{"compound": "La3SbTe3", "space_group": "C2", "method": "r2SCAN", "net spin moment [μB per atom]": 0.00}
{"compound": "NaAlS2 (sodium aluminum sulfide)", "space_group": "#15", "method": "r2SCAN+rVV10", "ρ [g/cc]": 2.25, "energy above the convex hull of competing phases [meV atom⁻¹]": -50, "cohesive energy [eV/atom]": 4.18}
{"compound": "intermetallic KLi2Rh", "space_group": "#225", "method": "r2SCANh", "cell volume per atom [A^3/atom]": 19.0}
{"compound": "CaMgPd", "space_group": "Pnma", "method": "r2SCAN", "energy released on O2 uptake [eV per molecule]": 12.15, "first-step gravimetric O2 capacity [%]": 9.4}
{"compound": "BiInO3 (bismuth indium oxide)", "space_group": "#62", "method": "HSE06", "enthalpy of formation [eV/atom]": -1.31}
{"compound": "OsNb4N3H2", "space_group": "P-6m2", "method": "r2SCAN", "enthalpy of formation [eV/atom]": -0.83}
{"compound": "Bi2CuS2Cl3", "space_group": "C2/m", "method": "vdW-DF3-opt2", "cell volume per atom [A^3/atom]": 22.2}
{"compound": "KBH3", "space_group": "R-3m", "method": "r2SCAN", "net spin moment [μB per atom]": 0.00}